Formula & Space group & Theory & Opposite-spin valence band edge below the VBM [eV] & CBM offset between the two spin channels [eV] \\
\hline
LiTl4Ni4O12 & P1 & r2SCAN+U & 0.56 & 0.51 \\
MnV4Se8 & F-43m & DFT-r2SCAN & 0.59 & 0.30 \\
triclinic La$_{10}$Tc$_2$Br$_{15}$ & P$\bar{1}$, no. 2 & r2SCAN+rVV10 & 0.06 & 0.02 \\
K3Ce2YS6 & C2/m & r2SCAN+rVV10 & 2.06 & 0.12 \\
monoclinic C$_{14}$H$_{12}$Br$_2$CoO$_6$ & C2/c, no. 15 & r2SCAN+rVV10 & 0.41 & 0.02 \\
tetragonal LiAmCl$_4$ & I4$_1$/a, no. 88 & DFT-r2SCAN & 1.01 & 2.68 \\
monoclinic CuZn$_3$W$_4$O$_{16}$ & P2, no. 3 & r2SCAN+U & 0.19 & 1.39 \\
trigonal SrHgPaBr$_6$ & P$\bar{3}$1c, no. 163 & r2SCAN+rVV10 & 0.50 & 0.45 \\
TlNpBr4 & C2/c & r2SCAN+rVV10 & 1.38 & 0.76 \\
orthorhombic Sr$_4$CoFeO$_8$ & Cmmm, no. 65 & r2SCAN+U & 0.66 & 0.50 \\
monoclinic Ca$_2$V$_3$O$_8$ & C2/m, no. 12 & r2SCAN+U & 1.67 & 0.67 \\
monoclinic Fr$_2$ReF$_7$ & C2/c, no. 15 & DFT-r2SCAN & 2.53 & 0.75 \\
trigonal KMnRhCl$_6$ & P312, no. 149 & r2SCAN+U+rVV10 & 0.18 & 0.00 \\
rhombohedral Ba$_3$Gd(BO$_3$)$_3$ & R$\bar{3}$, no. 148 & DFT-r2SCAN & 0.06 & 0.70 \\
monoclinic NaCoH$_2$BP$_2$O$_9$ & P2$_1$/c, no. 14 & r2SCAN+U & 0.51 & 1.26 \\
cubic AlMo$_4$Se$_8$ & F$\bar{4}$3m, no. 216 & DFT-r2SCAN & 0.14 & 0.80 \\
CrAmOS2 & C2/m & DFT-r2SCAN & 0.31 & 0.72 \\
K4EuP2S8 & Ibam & r2SCAN+rVV10 & 2.48 & 0.02 \\
CsV4Se8O24Cl & I4 & r2SCAN+U & 1.30 & 0.59 \\
orthorhombic Er$_3$CrS$_6$ & Pnnm, no. 58 & DFT-r2SCAN & 0.02 & 0.38 \\
Ca2NpVO6 & P21/c & r2SCAN+U & 2.15 & 0.75 \\
AgAl4Se7 & Pmn21 & r2SCAN+rVV10 & 0.02 & 2.78 \\
CrUF6 & C2/m & r2SCAN+U & 5.28 & 0.94 \\
tetragonal Cs$_2$RbMnF$_6$ & I4/m, no. 87 & r2SCAN+U & 2.25 & 2.04 \\
orthorhombic LiPuHfS$_4$ & Imma, no. 74 & DFT-r2SCAN & 1.82 & 0.19 \\
trigonal Ba$_3$ScPu$_2$O$_9$ & P3m1, no. 156 & r2SCAN+U & 0.62 & 0.35 \\
Cs4K2CuSi2O8 & P42/mnm & r2SCAN+U & 0.40 & 1.28 \\
LaAg2MnCl8 & P-1 & r2SCAN+U+rVV10 & 0.06 & 2.50 \\
triclinic V(C$_4$O$_4$)(OH)·3H$_2$O & P$\bar{1}$, no. 2 & r2SCAN+U+rVV10 & 0.41 & 0.88 \\
monoclinic LiEu$_2$Al(CN$_2$)$_4$ & C2/c, no. 15 & DFT-r2SCAN & 3.22 & 0.30 \\
La3Mo2O10 & P1 & r2SCAN+U & 1.89 & 0.04 \\
K2TlTiBr6 & P-1 & r2SCAN+U+rVV10 & 0.68 & 0.66 \\